AM05 run on AuCuAg2 [P4/mmm] (remark: doubtful: it includes the strain energy of another functional's geometry) finished: energy of mixing from AuCu3 and AuAg3 in the Pm-3m structure = 53.34 meV/atom